Simulation summary

- Hf2Ni8As3P (Amm2): revTPSS (remark: doubtful: it includes the strain energy of another functional's geometry) enthalpy of mixing ΔH_mix from the P42/mnm end members HfNi4As2 and HfNi4P2 3.557 meV per atom